Computed values

MgTi2O5 [C2/c] by r2SCAN+U -> G-modulus 90 GPa, elastic modulus 230 GPa [measured: MgTi2O5 (Cmcm): Young's modulus = 250 GPa (298 K)]
CoNiSb6 [C2/m] by r2SCAN+rVV10 -> G-modulus 52 GPa, elastic modulus 130 GPa
orthorhombic ZnSiN2 [Pna21] by r2SCAN+rVV10 -> G-modulus 126 GPa, elastic modulus 318 GPa
CuZn2AlSe4 [I-42m, #121] by r2SCAN -> G-modulus 31 GPa, elastic modulus 80 GPa
V15MoC8 [Cm, #8] by r2SCAN -> G-modulus 111 GPa, elastic modulus 288 GPa
LuWO4 [Cmmm, #65] by r2SCAN+U -> G-modulus 92 GPa, elastic modulus 241 GPa
A15 Mo3Sn by PBEsol -> G-modulus 110 GPa, elastic modulus 287 GPa
AcNiSn [P21/c, #14] by r2SCAN -> G-modulus 24 GPa, elastic modulus 63 GPa
SrTh2As3 [Immm, #71] by r2SCAN+rVV10 -> G-modulus 49 GPa, elastic modulus 122 GPa
Hf2ZrGeO8 [I-42m, #121] by r2SCAN -> G-modulus 45 GPa, elastic modulus 126 GPa
Ca3AuSn3 [C2/m, #12] by r2SCAN -> G-modulus 30 GPa, elastic modulus 76 GPa
Ba(SCN)2 [C2/c] by r2SCAN -> G-modulus 10 GPa, elastic modulus 25 GPa
Au2Bi3Sb [R-3, #148] by r2SCAN+rVV10 -> G-modulus 22 GPa, elastic modulus 61 GPa
TmPtGa [Pnma, #62] by r2SCAN -> G-modulus 36 GPa, elastic modulus 100 GPa
Sc2GeTe4 [C2/m, #12] by r2SCAN -> G-modulus 27 GPa, elastic modulus 65 GPa
ScInTe3 [R3m, #160] by r2SCAN -> G-modulus 14 GPa, elastic modulus 35 GPa
ScWN3 [C2/c, #15] by r2SCAN -> G-modulus 56 GPa, elastic modulus 146 GPa
Ti3BeP2 [Pnma, #62] by r2SCAN -> G-modulus 115 GPa, elastic modulus 280 GPa
BiSb2Se2 [C2/m, #12] by r2SCAN+D4 -> G-modulus 12 GPa, elastic modulus 32 GPa
RaFe2(PO4)2 [P21/c, #14] by r2SCAN+U -> G-modulus 32 GPa, elastic modulus 83 GPa
orthorhombic perovskite MgTiO3 [Pnma] by r2SCAN -> G-modulus 117 GPa, elastic modulus 295 GPa
RbYTe2 [P63/mmc, #194] by r2SCAN -> G-modulus 18 GPa, elastic modulus 45 GPa
Sc2Co2Al [Immm] by r2SCAN -> G-modulus 47 GPa, elastic modulus 124 GPa
LaZnGa [P63/mmc, #194] by r2SCAN -> G-modulus 46 GPa, elastic modulus 112 GPa